Pd3In (space group No. 51); phonons alone in PBEsol, at 300 K; electron MFP at room temperature 18.8 nm
Ni3SnSbS2 (space group No. 166); phonons alone in PBEsol, at 300 K; electron MFP at room temperature 9.7 nm
damiaoite (PtIn2); phonons alone in PBEsol, at 300 K; electron MFP at room temperature 17.3 nm
Ac2Al2I (space group No. 194); phonons alone in PBEsol, at 300 K; electron MFP at room temperature 10.0 nm
TaTc (space group No. 221); phonons alone in PBEsol, at 300 K; electron MFP at room temperature 45.5 nm
YAl2C2 (space group P-3m1); phonons alone in PBEsol, at 300 K; electron MFP at room temperature 13.4 nm
SnP (space group No. 107); phonons alone in PBEsol, at 300 K; electron MFP at room temperature 16.0 nm
Co2AlSi3 (space group No. 115); phonons alone in PBEsol, at 300 K; electron MFP at room temperature 6.1 nm
Sc3AuBe3Si2 (space group No. 189); phonons alone in PBEsol, at 300 K; electron MFP at room temperature 19.3 nm
Zr2SiAs3 (space group No. 115); phonons alone in PBEsol, at 300 K; electron MFP at room temperature 9.1 nm
AcRu2Ge2 (space group I4/mmm); phonons alone in PBEsol, at 300 K; electron MFP at room temperature 11.3 nm
rock-salt ThN (space group Fm-3m); phonons alone in r2SCAN, at 300 K; electron MFP at room temperature 4.6 nm